Simulation summary

[HSE06 ΔSCF on r2SCAN+rVV10 geometries] bare Si(100), with buckled dimers (p(2×2)), surface Si atom (bonded to 3 Si, and to N of the adsorbate; 0.4 Å below the adsorbate-free surface's top heavy atom) beside reacted SiH2(NHtBu)2 (split into C8H21N2Si (on Si) and H (on Si)), coverage 0.42 per nm² (remark: its lab check passed, but had no case like this; other products may be lower): Si 2p3/2 BE (vs. E_vac of the adsorbate-free surface, one-point calibration to experiment) = 105.06 eV, Si 2p3/2 core-level shift with respect to the substrate line = 0.77 eV
[r2SCAN ΔSCF on r2SCAN+rVV10 geometries] clean β-Si₃N₄(0001) surface, surface Si atom (bonded to H and 3 N; 0.2 Å below the adsorbate-free surface's top heavy atom; one of 2 alike) beside reacted GeH4 (split into GeH3 (on N and Si) and H (on Si)), coverage 0.67 × 10¹⁴ cm⁻² (remark: its lab check passed, but had no case like this; the surface is metastable, as it has a lower form; other products may be lower): Si 2p3/2 BE (vs. E_vac of the adsorbate-free surface, one-point calibration to experiment) = 107.15 eV, Si 2p3/2 core-level shift with respect to the substrate line = 0.34 eV, Si 2p3/2 initial-state shift vs. the substrate line = 0.21 eV, final-state relaxation term in BE(Si 2p3/2) − BE(substrate Si 2p3/2) = 0.13 eV
[r2SCAN ΔSCF on r2SCAN+rVV10 geometries] bare Mo(110), Si atom (in CH3Si; bonded to C, and to 4 Mo of the surface) of reacted SiMeCl3 (split into CH3Si (on Mo) and 3 × Cl (on Mo)), coverage 0.89 per nm² (remark: its lab check passed, but had no case like this; other products may be lower): BE(Si 2p3/2) relative to the Fermi edge with single-line experimental calibration = 98.72 eV
[HSE06 ΔSCF on r2SCAN+rVV10 geometries] amorphous HfO₂ surface at a coverage of 6.7 OH per nm², Si atom (bonded to 2 Cl, and to O of the surface) of intact adsorbed SiCl2, coverage 0.84 × 10¹⁴ cm⁻² (remark: its lab check passed, but had no case like this; one small patch, and a learned potential made the glass; a bond of the surface opens): Si 2p3/2 BE (vs. E_vac of the adsorbate-free surface, one-point calibration to experiment) = 105.40 eV
[PBEsol ΔSCF on r2SCAN+rVV10 geometries] bare 4H-SiC(11-20), surface Si atom (bonded to 3 C, and to C and Zn of the adsorbate; 0.1 Å below the adsorbate-free surface's top heavy atom) beside reacted ZnEt2 (split into C2H5Zn (on C and Si) and C2H5 (on Si)), coverage 0.93 per nm² (remark: its lab check passed, but had no case like this; other products may be lower): Si 2p3/2 BE (vs. E_vac of the adsorbate-free surface, one-point calibration to experiment) = 105.59 eV, Si 2p3/2 core-level shift with respect to the substrate line = 0.02 eV
[PBEsol ΔSCF on r2SCAN+rVV10 geometries] clean Si₀.₅Ge₀.₅(100)-p(2×2) with buckled dimers, surface Si atom (bonded to Si and 2 Ge, and to Ru of the adsorbate; 0.4 Å below the adsorbate-free surface's top heavy atom) beside intact adsorbed Ru(EtCp)2, coverage 0.82 × 10¹⁴ cm⁻² (remark: its lab check passed, but had no case like this; one random arrangement of the alloy; partly dissociated, with a bond stretched by over 18%): Si 2p3/2 BE (vs. E_vac of the adsorbate-free surface, one-point calibration to experiment) = 104.26 eV, Si 2p3/2 core-level shift with respect to the substrate line = -0.04 eV
[PBEsol ΔSCF on r2SCAN+rVV10 geometries] amorphous Al2O3 with 7.2 F per nm², Si atom (bonded to H and 3 C) of intact adsorbed SiHMe3, coverage 0.90 per nm² (remark: its lab check passed, but had no case like this; one small patch, and a learned potential made the glass; the surface is metastable, as it has a lower form): Si 2p3/2 BE (vs. E_vac of the adsorbate-free surface, one-point calibration to experiment) = 106.93 eV
[r2SCAN ΔSCF on r2SCAN+rVV10 geometries] TiO₂(001) (anatase, hydroxylated, terminal OH at 4.7 nm⁻²), Si atom (in C4H12NSi; bonded to 2 H and N, and to O of the surface) of the adsorbed product of the step O-H* + SiH2(NEt2)2 → O-SiH2(NEt2)* + HNEt2, coverage 0.78 × 10¹⁴ cm⁻² (remark: its lab check passed, but had no case like this; the real surface's full reconstruction is left out; the product may have lower forms): Si 2p3/2 BE (vs. E_vac of the adsorbate-free surface, one-point calibration to experiment) = 106.31 eV
[PBEsol ΔSCF on r2SCAN+rVV10 geometries] α-cristobalite SiO₂(101) at a surface chlorine coverage of 4.9 nm⁻², surface Si atom (bonded to 3 O, and to C of the adsorbate; 2.3 Å below the adsorbate-free surface's top heavy atom) beside reacted AlMe3 (split into C2H6AlCl (with Cl from the slab, with no bond to the surface) and CH3 (on Si)), coverage 0.61 × 10¹⁴ cm⁻² (remark: its lab check passed, but had no case like this; other products may be lower): Si 2p3/2 BE (vs. E_vac of the adsorbate-free surface, one-point calibration to experiment) = 107.97 eV, Si 2p3/2 core-level shift with respect to the substrate line = -0.81 eV
[PBEsol ΔSCF on r2SCAN+rVV10 geometries] clean cubic TaN(100) in a distorted geometry, Si atom (in C3H9Si; bonded to 3 C, and to N of the surface) of reacted SiMe3(OMe) (split into C3H9Si (on N) and CH3O (on Ta)), coverage 0.65 × 10¹⁴ cm⁻² (remark: its lab check passed, but had no case like this; the thin slab distorts; the surface is metastable, as it has a lower form; the slab is probably too thin, so it may be 0.4 eV off; other products may be lower): BE(Si 2p3/2) relative to the Fermi edge with single-line experimental calibration = 101.24 eV
[HSE06 ΔSCF on r2SCAN+rVV10 geometries] monoclinic ZrO₂(1̄11) hydroxylated to 4.5 bridged OH groups/nm², Si atom (bonded to 3 Cl and Si) of intact adsorbed Si2Cl6, coverage 0.75 × 10¹⁴ cm⁻² (remark: its lab check passed, but had no case like this; partly dissociated, with a bond stretched by over 18%; a bond of the surface opens): Si 2p3/2 BE (vs. E_vac of the adsorbate-free surface, one-point calibration to experiment) = 106.81 eV
[r2SCAN ΔSCF on r2SCAN+rVV10 geometries] bare (101̄0) face of AlN, Si atom (in C5H16NSi2; bonded to N and 3 C) of reacted SiMe3(NHSiMe3) (split into C5H16NSi2 (on Al and N) and CH3 (on Al)), coverage 0.59 × 10¹⁴ cm⁻² (remark: its lab check passed, but had no case like this; other products may be lower): Si 2p3/2 BE (vs. E_vac of the adsorbate-free surface, one-point calibration to experiment) = 106.15 eV
[r2SCAN ΔSCF on r2SCAN+rVV10 geometries] adsorbate-free (111) surface of CoSi₂ with Si/Co/Si as its top three atomic layers, surface Si atom (bonded to 3 Co and 2 Si, and to In of the adsorbate; level with the adsorbate-free surface's top heavy atom; one of 2 alike) beside reacted InMe3 (split into CH3In (on Co and Si), CH3 (on Co and Si) and CH3 (on Si)), coverage 0.91 × 10¹⁴ cm⁻² (remark: its lab check passed, but had no case like this; other products may be lower): BE(Si 2p3/2) relative to the Fermi edge with single-line experimental calibration = 98.80 eV, Si 2p3/2 core-level shift with respect to the substrate line = -0.59 eV, Si 2p3/2 initial-state shift vs. the substrate line = -0.37 eV, final-state relaxation term in BE(Si 2p3/2) − BE(substrate Si 2p3/2) = -0.22 eV
[PBEsol ΔSCF on r2SCAN+rVV10 geometries] (111) surface of iridium with 25% of its fcc hollows occupied by oxygen in a 2×2 superstructure, Si atom (in C2H7NSi; bonded to H and N, and to O and Ir of the surface) of reacted SiH3(NMe2) (split into C2H7NSi (on Ir and O), H (on Ir) and OH (with O from the slab, with no bond to the surface)), coverage 0.98 × 10¹⁴ cm⁻² (remark: its lab check passed, but had no case like this; other products may be lower): BE(Si 2p3/2) relative to the Fermi edge with single-line experimental calibration = 100.26 eV
[RPBE ΔSCF on r2SCAN+rVV10 geometries] adsorbate-free Co(0001), Si atom (bonded to H and 3 N) of intact adsorbed SiH(NMe2)3, coverage 1.19 × 10¹⁴ cm⁻² (remark: its lab check passed, but had no case like this; at best metastable, as a reacted form is lower): BE(Si 2p3/2) relative to the Fermi edge with single-line experimental calibration = 101.17 eV
[RPBE ΔSCF on r2SCAN+rVV10 geometries] bare (001) surface of C54-TiSi₂, Si atom (bonded to 3 H and Cl, and to Ti of the surface) of intact adsorbed SiH3Cl, coverage 0.64 × 10¹⁴ cm⁻² (remark: its lab check passed, but had no case like this; the thin slab distorts; the surface is metastable, as it has a lower form; at best metastable, as a reacted form is lower): BE(Si 2p3/2) relative to the Fermi edge with single-line experimental calibration = 100.44 eV, Si 2p3/2 core-level shift with respect to the substrate line = 1.36 eV